Q: What does DD-RSH-CAM give for Cu at the Y position (Cu_Y) in YAG (Y3Al5O12) (Ia-3d) (remark: this charge state isn't settled)?
A: The distance from the Cu atom to its nearest neighbour, O (charge 0) is 1.91 Å, the displacement of the Cu atom from the lattice site (charge 0) is 0.79 Å, the distance from the Cu atom to its nearest neighbour, O (charge -1) is 1.94 Å, the displacement of the Cu atom from the lattice site (charge -1) is 0.72 Å, the distance from the Cu atom to its nearest neighbour, O (charge -2) is 2.32 Å and the displacement of the Cu atom from the lattice site (charge -2) is 0.05 Å.

Task: estimate the r2SCAN result for Cu on Al's site in rhombohedral LaAlO3 (R-3c) (remark: this charge state isn't settled).
Answer: distance from the Cu atom to its nearest neighbour, O (charge -1) 1.97 Å, displacement of the Cu atom from the lattice site (charge -1) 0.01 Å, distance from the Cu atom to its nearest neighbour, O (charge -2) 2.08 Å and displacement of the Cu atom from the lattice site (charge -2) 0.01 Å